Calculated properties

| Formula | System | Functional | Remark | Stacking energy (enthalpy) relative to AbA BcB [meV per unit cell] | Vertical separation between the closest atomic planes of neighboring layers [Å] |
|---|---|---|---|---|---|
| two MoSSe layers stacked halfway between AbA BcB and AbA CaC, the top one S-Mo-Se and the bottom one Se-Mo-S from below | P = 8 GPa along the layer normal, ABC notation starting at the bottom, uppercase for anion sites | LDA | not checked against measurements | 69.10 | 2.511 |